First-principles data

formula, space group, theory, remark, result, measured
AlB2-type CrB2, "P6/mmm, #191", RPBE, in its own antiferromagnetic order, net magnetization 0.00 μB per atom, -
α-Fe2O3, -, DFT-r2SCAN, -, unit-cell parameter a 5.008 Å; lattice parameter c 13.759 Å, "a = 5.034, c = 13.749 Å (hematite (alpha))"